Simulation summary

Q: What does binary-encounter-Bethe (BEB) theory on Hartree-Fock orbitals with an ωB97M-V threshold give for gaseous GaMe3(CO) (name: carbonyltrimethylgallium) (remark: not checked against measurements)?
A: The total ionization cross section at an incident electron energy of 10 eV is 0.185 Å², the total ionization cross section at an incident electron energy of 12 eV is 0.791 Å², the total ionization cross section at an incident electron energy of 15 eV is 1.90 Å², the total ionization cross section at an incident electron energy of 20 eV is 5.12 Å², the total ionization cross section at an incident electron energy of 30 eV is 9.84 Å² and the total ionization cross section at an incident electron energy of 50 eV is 13.9 Å².

Q: What does binary-encounter-Bethe (BEB) theory on Hartree-Fock orbitals with an ωB97M-V threshold give for gaseous AlHEt2 (name: diethylhydridoaluminium) (remark: not checked against measurements)?
A: The total ionization cross section at an incident electron energy of 10 eV is 0.123 Å², the total ionization cross section at an incident electron energy of 12 eV is 0.647 Å², the total ionization cross section at an incident electron energy of 15 eV is 2.11 Å², the total ionization cross section at an incident electron energy of 20 eV is 5.67 Å², the total ionization cross section at an incident electron energy of 30 eV is 10.6 Å² and the total ionization cross section at an incident electron energy of 50 eV is 14.3 Å².

Task: estimate the binary-encounter-Bethe (BEB) theory on Hartree-Fock orbitals with an ωB97M-V threshold result for gaseous Te(SiMe3) (name: (trimethylsilyl)tellurium) (remark: not checked against measurements).
Answer: total ionization cross section at an incident electron energy of 10 eV 0.623 Å², total ionization cross section at an incident electron energy of 12 eV 1.84 Å², total ionization cross section at an incident electron energy of 15 eV 3.91 Å², total ionization cross section at an incident electron energy of 20 eV 8.00 Å², total ionization cross section at an incident electron energy of 30 eV 13.3 Å² and total ionization cross section at an incident electron energy of 50 eV 16.9 Å²

Task: estimate the binary-encounter-Bethe (BEB) theory on Hartree-Fock orbitals with an ωB97M-V threshold result for gaseous WF2 (name: tungsten difluoride) (remark: not checked against measurements; Hartree-Fock's electronic state may differ from DFT's; a ground state's spin is unsure).
Answer: total ionization cross section at an incident electron energy of 10 eV 0.132 Å², total ionization cross section at an incident electron energy of 12 eV 0.508 Å², total ionization cross section at an incident electron energy of 15 eV 1.20 Å², total ionization cross section at an incident electron energy of 20 eV 2.23 Å², total ionization cross section at an incident electron energy of 30 eV 4.09 Å² and total ionization cross section at an incident electron energy of 50 eV 5.67 Å²

Q: What does binary-encounter-Bethe (BEB) theory on Hartree-Fock orbitals with an ωB97M-V threshold give for gaseous Ir(thd)(CO)2 (name: dicarbonyl(2,2,6,6-tetramethyl-3,5-heptanedionato)iridium) (remark: not checked against measurements; Hartree-Fock's electronic state may differ from DFT's)?
A: The total ionization cross section at an incident electron energy of 10 eV is 0.413 Å², the total ionization cross section at an incident electron energy of 12 eV is 1.35 Å², the total ionization cross section at an incident electron energy of 15 eV is 3.90 Å², the total ionization cross section at an incident electron energy of 20 eV is 11.2 Å², the total ionization cross section at an incident electron energy of 30 eV is 23.6 Å² and the total ionization cross section at an incident electron energy of 50 eV is 35.0 Å².

Task: estimate the binary-encounter-Bethe (BEB) theory on Hartree-Fock orbitals with an ωB97M-V threshold result for gaseous MoO2Br (name: bromodioxomolybdenum) (remark: not checked against measurements; Hartree-Fock's electronic state may differ from DFT's).
Answer: total ionization cross section at an incident electron energy of 10 eV 0.0254 Å², total ionization cross section at an incident electron energy of 12 eV 0.167 Å², total ionization cross section at an incident electron energy of 15 eV 1.18 Å², total ionization cross section at an incident electron energy of 20 eV 3.34 Å², total ionization cross section at an incident electron energy of 30 eV 6.45 Å² and total ionization cross section at an incident electron energy of 50 eV 9.07 Å²

Q: What does binary-encounter-Bethe (BEB) theory on Hartree-Fock orbitals with an ωB97M-V threshold give for gaseous AsH2(NEtMe) (name: (ethylmethylamino)arsine) (remark: not checked against measurements)?
A: The total ionization cross section at an incident electron energy of 10 eV is 0.302 Å², the total ionization cross section at an incident electron energy of 12 eV is 1.02 Å², the total ionization cross section at an incident electron energy of 15 eV is 2.44 Å², the total ionization cross section at an incident electron energy of 20 eV is 5.73 Å², the total ionization cross section at an incident electron energy of 30 eV is 10.5 Å² and the total ionization cross section at an incident electron energy of 50 eV is 14.3 Å².

Q: What does binary-encounter-Bethe (BEB) theory on Hartree-Fock orbitals with an ωB97M-V threshold give for gaseous CrS2 (name: chromium disulfide) (remark: not checked against measurements; its ionization threshold is unsure; Hartree-Fock's electronic state may differ from DFT's; spin-contaminated)?
A: The total ionization cross section at an incident electron energy of 10 eV is 0.264 Å², the total ionization cross section at an incident electron energy of 12 eV is 1.05 Å², the total ionization cross section at an incident electron energy of 15 eV is 2.90 Å², the total ionization cross section at an incident electron energy of 20 eV is 5.45 Å², the total ionization cross section at an incident electron energy of 30 eV is 8.45 Å² and the total ionization cross section at an incident electron energy of 50 eV is 10.5 Å².